Simulation summary

| Compound | Space group | Functional | Remark | net magnetization [Bohr magnetons per atom] |
|---|---|---|---|---|
| Cl7Co2Ti | P2/c | r²SCAN+U+rVV10 | the magnetic order is undecided | 0.30 |
| InMgSm | P-62m | r2SCAN | 4f moments left out | 0.00 |
| YbTaB2 | Amm2 | r2SCAN | - | 0.00 |
| TlAuF4 | I4/mcm | r2SCAN | - | 0.00 |
| α-BrNTi | Pmmn | r²SCAN+rVV10 | - | 0.00 |
| Os | P63/mmc | r2SCAN | - | 0.00 |
| Li4Sr3Sb4 | Immm | PBE | - | 0.00 |
| Pd4BiSb12 | Im-3 | r2SCAN | - | 0.00 |
| half-Heusler AuScSn | F-43m | r²SCAN+rVV10 | - | 0.00 |
| CrF7HfRb | Cm | r²SCAN+U | - | 0.00 |
| Mg3Pd | Fm-3m | PBE | - | 0.00 |
| rorisite (CaClF) | P4/nmm | PBE | - | 0.00 |